Simulation summary

| formula | space group | case | method | remark | result |
|---|---|---|---|---|---|
| orthorhombic Lu₃Co₂Si₃ | Cmcm, No. 63 | - | DFT (r2SCAN) | - | maximum magnetic moment on an individual atom 0.99 Bohr magnetons; magnetic polarization J 0.00 T; magnitude of the spin polarization at the Fermi level 0.00 %; energy gain of the FM state over the most stable alternative spin configuration -4.9 meV per magnetic atom |
| monoclinic BiRh₃S₆ | C2/m, No. 12 | - | r²SCAN+rVV10 | - | mean atomic volume 20.3 Å^3/atom |
| triclinic Mg₂MnRuN₄ | P1̄, No. 2 | - | DFT (r2SCAN) | - | mass density 5.76 g/cm3; energy relative to the most stable decomposition products 52 meV atom⁻¹; atomisation energy per atom 4.58 eV/atom; electronic density of states at the Fermi level N(EF) 0.11 per eV per atom |
| Ba3LaCuAs4 | P21/c | - | DFT (r2SCAN) | - | mass density 5.27 g/cm3; energy relative to the most stable decomposition products 50 meV atom⁻¹; atomisation energy per atom 4.06 eV/atom; electronic density of states at the Fermi level N(EF) 0.29 per eV per atom |
| trigonal MnNi₂Al₃(0001) surface | P3̄m1, No. 164 | - | DFT (r2SCAN) | - | surface energy per unit area 1.69 J/m2 |
| Sr3RhO5 | P4/mbm | - | DFT (r2SCAN) | the magnetic order is undecided | net magnetization 0.11 μB/atom |
| Al4O3 | P21/m | no spin | DFT (r2SCAN) | - | mass density 2.85 g/cm3; atomisation energy per atom 5.49 eV/atom; electronic density of states at the Fermi level N(EF) 0.117 per eV per atom |
| GeTaO4 | Pnna | - | DFT (r2SCAN) | - | mass density 7.55 g/cm3; energy relative to the most stable decomposition products 77 meV atom⁻¹; atomisation energy per atom 6.27 eV/atom |